Calculated properties

Task: estimate the DFT-PBE result for tetragonal SrLi<sub>4</sub>Se<sub>2</sub>Br<sub>2</sub> (#123).
Answer: Hill-averaged shear modulus G<sub>H</sub> 10.70 GPa, modulus of elasticity (Hill average) 27.99 GPa, C<sub>11</sub> 45.32 GPa, C<sub>12</sub> 14.41 GPa and C<sub>13</sub> 14.82 GPa

Q: What does MACE-MPA-0 (machine-learned potential) give for orthorhombic ordered Mo<sub>5</sub>Ge<sub>1.5</sub>Si<sub>1.5</sub> (#42)?
A: The Hill-averaged shear modulus G<sub>H</sub> is 96.51 GPa, the modulus of elasticity (Hill average) is 255.3 GPa, the Poisson's ratio (Voigt–Reuss–Hill average) is 0.323, the speed of sound (longitudinal, polycrystalline) is 6.412 km s⁻¹, the aggregate shear-wave velocity V<sub>S</sub> is 3.279 km s⁻¹ and the Debye temperature from elastic constants is 447.6 K.